Calculated properties

crystal; system; functional; remark; ¹¹⁵In C_Q [MHz]; electric field gradient asymmetry parameter
amorphous indium-zinc oxide (5:1 In:Zn); "In atom (neighbours O at 2.02, 2.19, 2.28, 2.30 and 2.64 Å; H at 1.83 Å; nearest metal In at 3.17 Å; 1.83 Å from the defect) at interstitial H (charge -1; as H on metal; nearest metals In at 1.8 Å, In at 2.3 Å, In at 2.4 Å, In at 3.6 Å and In at 3.7 Å)"; r2SCAN; "such values missed their lab check, which had only other elements; a learned potential made the glass; usually not the lowest form at this charge; includes a lasting rearrangement of the glass"; 324; 0.80